When Au substituting for Ag in Ru6CoAg in P4/mmm (1 in 4) is calculated with r²SCAN, the substitution energy is -0.8 eV. We ran MS0 on tetragonal Nb₂HfSi₂(100) surface in P4/mbm (13.6 Å film) (remark: doubtful: it includes the strain energy of another functional's geometry) and found that its surface energy is 2.7 J/m².